formula, symmetry, system, method, remark, result
wurtzite aluminium nitride, -, "Mg_{Al}–H_{i} pair, charge -1, spin 1/2, about Cs symmetry, nucleus: N with 4 Al at 1.87 to 1.92 Å and 1 H at 2.14 Å, 2.14 Å from the atom with the most spin", PBEsol on HSE06 geometries, this charge is never the stable one, ¹⁴N isotropic hyperfine coupling constant 9.80 MHz; axial part b of the ¹⁴N hyperfine interaction (A∥ = a_iso + 2b) 2.77 MHz; quadrupolar coupling constant C_Q for nitrogen-14 -0.12 MHz; Voronoi spin population of the atom 0.051 electrons
wurtzite GaN, P63mc, "Tc on Ga's site, charge +2, spin 1, about C3v symmetry, nucleus: N with 1 Tc at 1.90 Å and 3 Ga at 2.02 to 2.04 Å, 1.9 Å from the atom with the most spin, mean of 3 alike", r²SCAN on HSE06 geometries, in a test radical the isotropic part was over 25% off the all-electron value, ¹⁴N isotropic hyperfine coupling constant 1.12 MHz; axial part b of the ¹⁴N hyperfine interaction (A∥ = a_iso + 2b) -1.35 MHz
β-trisilicon tetranitride, -, "Hg_{Si}, charge -1, spin 1/2, about Cs symmetry, nucleus: N with 2 Si at 1.65 to 1.66 Å and 1 Hg at 2.07 Å, 3.39 Å from the atom with the most spin, mean of 2 alike", hybrid DFT (HSE06), -, ¹⁴N isotropic hyperfine coupling constant 2.55 MHz; axial part b of the ¹⁴N hyperfine interaction (A∥ = a_iso + 2b) 3.21 MHz; quadrupolar coupling constant C_Q for nitrogen-14 -1.74 MHz; electric field gradient asymmetry parameter 0.48; Voronoi spin population of the atom 0.054 electrons; atomic s spin population ρ_s (PAW sphere) 0.002 electrons
HfO2, Pca21, "Mg on Hf's site next to N on O's site, charge +2, spin 1/2, on the O site with 3 Hf at a mean 2.10 Å, about C1 symmetry, nucleus: N with 2 O at 1.34 to 1.36 Å, 1 Mg at 2.29 Å and 1 Hf at 2.31 Å, part of the defect and with the most spin", r²SCAN on HSE06 geometries, the electron may be partly the host's own; in a test radical the isotropic part was over 25% off the all-electron value, ¹⁴N isotropic hyperfine coupling constant 49.0 MHz; axial part b of the ¹⁴N hyperfine interaction (A∥ = a_iso + 2b) 36.5 MHz
zinc blende boron nitride, -, "Si_{B}–Va_{B} pair, charge +1, spin 3/2, about Cs symmetry, nucleus: N with 3 B at 1.53 Å, with the most spin", PBEsol on HSE06 geometries, -, ¹⁴N isotropic hyperfine coupling constant 11.5 MHz; axial part b of the ¹⁴N hyperfine interaction (A∥ = a_iso + 2b) 10.2 MHz; quadrupolar coupling constant C_Q for nitrogen-14 1.92 MHz; Voronoi spin population of the atom 0.598 electrons
indium gallium zinc oxide, P2/m, "N_{O}–N_{O} pair, Ga and Zn ordered in rows, charge +2, spin 1, on the O site with 2 Ga and 2 Zn at a mean 1.99 Å and the O site with 3 In and 1 Zn at a mean 2.12 Å, about C1 symmetry, nucleus: N with 1 N at 1.29 Å, 1 Ga at 2.00 Å and 2 Zn at 2.08 to 2.19 Å, part of the defect, 1.29 Å from the atom with the most spin", DD-PBE0 on HSE06 geometries, the ground state is unsure, ¹⁴N isotropic hyperfine coupling constant 12.7 MHz; axial part b of the ¹⁴N hyperfine interaction (A∥ = a_iso + 2b) -9.27 MHz; quadrupolar coupling constant C_Q for nitrogen-14 1.29 MHz; Voronoi spin population of the atom 0.684 electrons
Si2N2O, Cmc21, "Al on Si's site next to O on N's site, charge -1, spin 1/2, about C1 symmetry, nucleus: N with 3 Si at 1.72 to 1.74 Å, 1.74 Å from the atom with the most spin", r²SCAN on HSE06 geometries, this charge is never the stable one; in a test radical the isotropic part was over 25% off the all-electron value, ¹⁴N isotropic hyperfine coupling constant 27.2 MHz; axial part b of the ¹⁴N hyperfine interaction (A∥ = a_iso + 2b) 3.32 MHz
β-gallium sesquioxide, -, "Li_{Ga}–N_{O} pair, charge +1, spin 1, on the Ga site with 4 O at a mean 1.84 Å and the O site with 3 Ga at a mean 1.91 Å, about C1 symmetry, nucleus: N with 1 O at 1.27 Å, 1 Ga at 2.20 Å and 1 Li at 2.36 Å, part of the defect and with the most spin", hybrid DFT (HSE06), -, ¹⁴N isotropic hyperfine coupling constant 30.1 MHz; axial part b of the ¹⁴N hyperfine interaction (A∥ = a_iso + 2b) -20.0 MHz; quadrupolar coupling constant C_Q for nitrogen-14 2.03 MHz; electric field gradient asymmetry parameter 0.77; Voronoi spin population of the atom 1.397 electrons; atomic s spin population ρ_s (PAW sphere) 0.038 electrons
4H-SiC, P63mc, "N on C's site next to Ti on Si's site, 4H polytype, charge 0, spin 1/2, on the hexagonal site of C and the quasi-cubic site of Si, about Cs symmetry, nucleus: N with 3 Si at 1.83 Å and 1 Ti at 2.11 Å, part of the defect, 2.11 Å from the atom with the most spin", r²SCAN on HSE06 geometries, in a test radical the isotropic part was over 25% off the all-electron value, ¹⁴N isotropic hyperfine coupling constant 0.09 MHz; axial part b of the ¹⁴N hyperfine interaction (A∥ = a_iso + 2b) 0.82 MHz